{"formula": "Na3MnCr3O8", "sg": "R-3m", "xc": "r2SCAN+U", "theoretical least direct gap [eV]": 1.83}
{"formula": "LaCr2AmO6", "sg": "Pmc21", "xc": "r2SCAN+U", "sizes of spin moments (with spin-orbit coupling, Cr) [μB]": 2.35, "sizes of spin moments (with spin-orbit coupling, Am) [μB]": 5.27, "net spin moment (with spin-orbit coupling) [μB per formula unit]": 5.83}
{"formula": "C26H36CoN2O14", "sg": "P-1", "xc": "r2SCAN+rVV10", "site moments (Co) [μB]": 2.59}
{"formula": "Ag2HgSnI6", "sg": "P1", "xc": "r2SCAN+rVV10", "field gradient Vzz (Sn) [×10²¹ V/m²]": 1.93, "field gradient's asymmetry (Sn)": 0.69}
{"formula": "Y6SbSe5", "sg": "C2/m", "xc": "r2SCAN+rVV10", "electrons per atom (filled shells, Y 4d)": 2.2, "electrons per atom (filled shells, Sb 5s)": 1.5, "band centre from the Fermi level (filled shells, Sb 5s) [eV]": -10.26, "electrons per atom (filled shells, Sb 5p)": 3.9, "band centre from the Fermi level (filled shells, Sb 5p) [eV]": -3.13, "electrons per atom (filled shells, Se 4p)": 4.6}
{"formula": "CsCuMn2I8", "sg": "P-3", "xc": "r2SCAN+U+rVV10", "plasma frequency [eV]": 0.88, "rms Fermi velocity [×10⁵ m/s]": 1.72, "resistivity times mean free path [×10⁻¹⁶ Ω m²]": 117, "lowest plasma frequency [eV]": 0.81, "highest plasma frequency [eV]": 0.91, "resistivity times mean free path along best axis [×10⁻¹⁶ Ω m²]": 104}
{"formula": "(H3O)Sc(H5O2)F5·2H2O", "sg": "Pc", "xc": "r2SCAN+rVV10", "electron density of states mass [m_e]": 13, "effective density of conduction states at 300 K [per cm³]": 1.1e+21, "distance to the next conduction band [eV]": 0.00, "hole mass [m_e]": 12, "hole density of states mass [m_e]": 10, "effective density of valence states at 300 K [per cm³]": 8.3e+20}
{"formula": "Ca3ZnAl4O10", "sg": "Pca21", "xc": "r2SCAN", "hole mass (along c) [m_e]": 2.9, "hole mass (along b) [m_e]": 24}